Calculated properties

Within PET-OMat-S (machine-learned potential), Lu2Ti2O7 (C2/m, #12) (-3% [001] uniaxial strain) is found to have a strain energy of 5.038 meV atom⁻¹ and a stress along the uniaxial loading direction (positive for tension) of -3.630 GPa.

Mo3RuN4 (P-3m1, #164) was studied in GGA-PBEsol (remark: without LO-TO splitting), where its top zone-centre optical mode equals 611 cm⁻¹.

Within GGA-PBEsol, rutile MgF2 (P4_2/mnm, #136) is found to have a length of lattice vector a of 4.625 Å, a c of 3.055 Å, a mass density of 3.166 g/cm3, a nearest-neighbor distance averaged over all atoms of 1.984 Å, a d_min(F–first shell) of 1.984 Å and a maximum first-shell F–neighbour separation r_max of 1.997 Å. When it is measured, a = 4.62 Å (tP6) and the density is 3.18 g/cm³ (Irtran-1).

Within SCAN+rVV10, Li2RhO2F (P-3m1, #164) is found to have an electron effective mass m* of 1.34 m_e.

BaLaPd2Ga2 (P-3m1) was studied in SCAN+rVV10, where its near-Fermi-level density of states (DOS, window half-width ≈ 0.2 eV) equals 0.722 states/eV per atom.

Within PET-OMAD-S (machine-learned potential), Ag2CuVTe4 (P-42m, #111) is found to have an elastic stiffness c44 of 9.88 GPa, a Poisson's ratio (Hill) of 0.284, an aggregate compressional wave velocity V_P of 2.355 km s⁻¹, an isotropic aggregate V_S of 1.294 km s⁻¹ and a Debye temperature Θ_D from the average sound velocity of 139.7 K.

Mg2PtGaO6 (R3, #146) was studied in HSE, where its E_form equals -1.63 eV atom⁻¹.

Within HSE, ScZrRuIr (F-43m, #216) is found to have a bulk modulus of 192 GPa.

delta′-Ti2N (I41/amd) was studied in TM, where its near-Fermi-level density of states (DOS, window half-width ≈ 0.2 eV) equals 0.447 states/eV per atom.

Within HSE, RbK3Cu4O4 (Imm2) is found to have a calculated energy gap of 2.53 eV.

Cd2Zn2S3Se (Cmm2) (+3.6% uniaxial strain along [010]) was studied in GGA-PBEsol, where its lowest zone-centre optic mode frequency (negative when imaginary) equals 52.30 cm⁻¹.

WPtRu (P4/nmm, #129) (lattice fixed to that of WPtCu) was studied in GGA-PBEsol, where its near-Fermi-level density of states (DOS, window half-width ≈ 0.2 eV) equals 0.794 states/eV per atom, its Drude ħω_p (rms average over x, y and z) equals 5.267 eV, its ħω_p,ab equals 6.158 eV, its ρ_0λ averaged over transport directions equals 8.453 10⁻¹⁶ Ω m², its basal-plane resistivity scaling figure of merit (ρ_0λ) equals 6.275 10⁻¹⁶ Ω m² and its ρλ figure of merit for c-axis transport equals 27.64 10⁻¹⁶ Ω m².